Calculated properties

| formula | space group | system | method | remark | result |
|---|---|---|---|---|---|
| Co (cobalt metal) | P6₃/mmc | decohesion at a (0001) layer of molybdenum atoms substituting for cobalt, molybdenum sheet concentration 4.78/nm², equivalent to 1 in every 4 primitive planar cells, neutral supercell, split at an interlayer distance of 1.98 Å | PBEsol | - | largest atomic magnetic moment (at a rigid opening of 2.2 Å) 1.78 μB; largest atomic magnetic moment (rigidly separated, far apart) 1.77 μB |
| Ru (elemental ruthenium) | P6₃/mmc | free-standing (10-10) nanofilm (thickness 0.94 nm), atomic layers: 8, termination: Ru (both surfaces), as-cut outer layer spacing: 0.78 Å | PBEsol on rescaled r2SCAN geometries | functionals differ widely on its moments | largest atomic magnetic moment 0.00 μB |